{"formula": "o-HfO2", "sg": "Pca21, #29", "case": "lutetium atom occupying a hafnium lattice site, charge +1, spin 1, about C1 symmetry, nucleus: O with 2 Hf at 2.02 to 2.13 Å and 1 Lu at 2.39 Å, 2.96 Å from the atom with the most spin", "xc": "DD-PBE0 on HSE06 geometries", "remark": "a lower, rearranged state exists; the electron may be partly the host's own", "isotropic hyperfine interaction with the oxygen-17 nucleus [MHz]": -19.1, "anisotropic ¹⁷O hyperfine coupling constant b (A∥ = a + 2b) [MHz]": -31.6, "eQV_zz/h at the ¹⁷O nucleus [MHz]": -6.63, "net spin within the atom's Voronoi cell [electrons]": 0.399}